Computed values

When Ni3In [P63/mmc] is calculated with r²SCAN, the net spin moment is 0.00 μB/atom.
Experimentally, AlVMn2 (L2_1, Fm-3m) has a saturation moment per atom of 0.455 μB. We ran r²SCAN on tetragonal AlVMn2 [#123] and found that its net spin moment is 1.05 μB/atom.
When hexagonal Sn6Mn6Hf [#191] is calculated with r²SCAN, the net spin moment is 0.00 μB/atom.
We ran r²SCAN+U on CsCr(AsO4)2 [C2/m] and found that its net spin moment is 0.08 μB/atom.
When monoclinic CeO2H2F [#11] is calculated with r²SCAN+U, the net spin moment is 0.00 μB/atom.
When CsCuPS4 [I4/mcm] is calculated with r²SCAN+rVV10, the net spin moment is 0.00 μB/atom.
When tetragonal V2Cu2BaO8 [#122] is calculated with r²SCAN+U, the net spin moment is 0.00 μB/atom.
We ran r²SCAN on rhombohedral AuZnO2 [#166] and found that its net spin moment is 0.00 μB/atom.
We ran r²SCAN+rVV10 on FrTiTe2 [C2/c] and found that its net spin moment is 0.25 μB/atom.
When Pd2Pt3Ag [P4/mmm] is calculated with r²SCAN, the net spin moment is 0.23 μB/atom.
We ran r²SCAN+U on monoclinic PuPtBa2O6 [#12] and found that its net spin moment is 0.20 μB/atom.
When Sr6CrN5 [P63/mcm] is calculated with r²SCAN, the net spin moment is 0.00 μB/atom.
We ran r²SCAN+U on monoclinic CrKH2F6 [#15] and found that its net spin moment is 0.30 μB/atom.
When tetragonal PtTiCa [#129] is calculated with r²SCAN, the net spin moment is 0.00 μB/atom.
When Mg2NiAuN [P4/mmm] is calculated with r²SCAN, the net spin moment is 0.00 μB/atom.
When orthorhombic GaLa3CaSi3 [#25] is calculated with r²SCAN, the net spin moment is 0.00 μB/atom.
We ran r²SCAN on orthorhombic CuLa3 [#62] and found that its net spin moment is 0.14 μB/atom.
When MnSn5Br12 [C2/m] is calculated with r²SCAN+U+rVV10, the net spin moment is 0.28 μB/atom.
We ran r²SCAN+U on olivine LiFeAsO4 [Pnma] and found that its net spin moment is 0.00 μB/atom.
When orthorhombic ZnTi5 [#65] is calculated with r²SCAN, the net spin moment is 0.00 μB/atom.
When orthorhombic NbMnCuS4 [#74] is calculated with r²SCAN, the net spin moment is 0.00 μB/atom.
We ran r²SCAN+U on trigonal Pu2ZnBa3O9 [#164] and found that its net spin moment is 0.00 μB/atom.
We ran r²SCAN on KFeNbSe3 [P21/m] and found that its net spin moment is 0.00 μB/atom.
When monoclinic FeCeCsS3 [#11] is calculated with r²SCAN+rVV10, the net spin moment is 0.00 μB/atom.